Computed values

Ba₂Au₂BiAs (P6̄m2)
functional: r2SCAN+rVV10
CIELAB lightness L*: 74
redness (a*): -1
CIELAB b*: 6
chroma in the CIE L*a*b* colour space: 7

La₃Ni₂P₂N₃ (I4/mmm)
functional: r2SCAN
CIELAB lightness L*: 62
redness (a*): 2
CIELAB b*: -2
chroma in the CIE L*a*b* colour space: 3